Computed values

[DFT-HSE06] Cd₂GeSe₄(101) (space group I4̄2m), 10.5 Å thick: calculated direct band gap = 2.693 eV
[DFT-PBEsol] Ca₃PbH₂ (space group Cmcm) (remark: doubtful: the gap is so narrow that the bands may be crossed or inverted): calculated direct band gap = 0.026 eV
[DFT-r2SCAN] RuSeTe (space group P21/c): calculated direct band gap = 1.116 eV
[HISS] ordered Sr₀.₅Ca₀.₅AgAs (space group P3̄m1): calculated direct band gap = 0.707 eV, hole effective mass (harmonic mean over directions) = 0.095 m_e
[DFT (LDA)] KNa2VSe4, (100) film, about 11 Å thick (on the ordered crystal's own axes), with S for the outermost Se: calculated direct band gap = 1.005 eV
[DFT-HSE06] Pb₃Sn₃S₂Se₄(101̄0) (space group P3̄m1), 7.3 Å thick: calculated direct band gap = 1.246 eV
[r2SCAN+rVV10] KBrF6 (space group R-3m), (11-20) surface, 11.5 Å film: calculated direct band gap = 4.047 eV
[DFT-HSE06] NbMnCoGa (space group F4̄3m) (remark: doubtful): calculated direct band gap = 1.467 eV
[HISS] Li₅CuO₄, (100)-oriented slab, about 10 Å thick, orientation given in the ordered crystal's axes, with potassium in place of the outermost lithium: calculated direct band gap = 1.425 eV
[DFT-HSE06] AuAlS₂(001) (space group C2/c), 14.6 Å thick: calculated direct band gap = 2.594 eV
[DFT-HSE06] Sn2Pt2SSe7 (space group Cm), sheet, 1 layer: calculated direct band gap = 1.766 eV, hole effective mass (harmonic mean over directions) = 0.439 m_e
[DFT-r2SCAN] lanthanum tantalate(110) (space group Cmc2₁), 3.8 Å thick: calculated direct band gap = 4.798 eV
[HSE03+SOC] CsAuTe (space group Pmma), (001) surface, 7.3 Å film: calculated direct band gap = 1.681 eV
[rev-vdW-DF2] RbLi₂YCl₆(112̄0) (space group R3̄), 6.5 Å thick: calculated direct band gap = 4.547 eV
[MS-PBEl] InAl3As2Sb2 (space group R3m): calculated direct band gap = 0.809 eV
[optB86b-vdW] SnGeSi₄(100) (space group I4̄m2), slab thickness 8.0 Å, H-passivated: calculated direct band gap = 0.925 eV
[DFT-HSE06] Ag2ZnIn2S5 (space group Cm), (010) surface, 4.0 Å film: calculated direct band gap = 2.428 eV
[r2SCAN+D3(BJ)] LiAlP2S6 (space group C2/c): calculated direct band gap = 3.263 eV
[DFT (LDA)] ordered Ga₀.₂₅Al₀.₇₅P₀.₂₅Sb₀.₇₅(112̄0) (space group R3m), 10.6 Å thick: calculated direct band gap = 0.773 eV
[rSCAN] Ga₂AlAs₃(100) (space group C2), 18.0 Å thick: calculated direct band gap = 1.249 eV
[DFT-HSE06] Fr2NaAlCl6 (space group Fm-3m), (110) surface, 7.3 Å film: calculated direct band gap = 5.141 eV
[HISS] ordered Rb₀.₅Li₀.₅Br(100) (space group Immm), 10.7 Å thick: calculated direct band gap = 5.524 eV
[DFT-HSE06] BeSiSb₂(110) (space group I4̄2d), 10.2 Å thick: calculated direct band gap = 1.100 eV
[EV93] SrAgP (space group P6₃/mmc): calculated direct band gap = 0.569 eV
[DFT-HSE06] SnZnO₂(001) (space group P1̄), 13.3 Å thick: calculated direct band gap = 2.427 eV
[DFT-HSE06] RbAgS3, (001) film, about 10 Å thick (on the ordered crystal's own axes), with Te for the outermost S: calculated direct band gap = 2.244 eV
[HSE03] ordered K₀.₅Na₀.₅GeAs(112̄0) (space group P3m1), 5.7 Å thick: calculated direct band gap = 1.530 eV
[r2SCAN+D4] AgBi₂S₃F(010) (space group P2₁/m), 5.9 Å thick: calculated direct band gap = 1.184 eV
[DFT-HSE06] Cu₂CrS₄ (space group P4̄2m), free-standing 2D crystal, 2 layers thick (remark: doubtful: the run may have ended in a false, metastable or unconverged electronic or spin state): calculated direct band gap = 1.445 eV
[HISS] MoSSe (space group R3m), free-standing 2D crystal, 4 layers thick: calculated direct band gap = 2.041 eV, hole effective mass (harmonic mean over directions) = 0.812 m_e
[r2SCAN+D3(BJ)] Te₂As₂S (space group R3̄m), free-standing 2D crystal, 3 layers thick: calculated direct band gap = 0.999 eV
[r2SCAN+rVV10] TaMo3ReS10 (space group Cm), sheet, 1 layer: calculated direct band gap = 0.921 eV